Simulation summary

[DFT (PBEsol)] Pb8SeS7, sheet: EA = 3.0 eV